* amorphous-phase InGaZnO4, Zn atom (bonded to 4 O; 3.95 Å from the defect) at an O vacancy (charge +2; the missing O was bonded to 2 In, 1 Ga and 1 Zn; nearest metals In at 2.3 Å, Zn at 2.4 Å, In at 2.5 Å, Ga at 2.8 Å and Zn at 3.3 Å): r²SCAN (remark: such values missed their lab check; a learned potential made the glass) ⁶⁷Zn C_Q 29.2 MHz, electric field gradient asymmetry parameter 0.24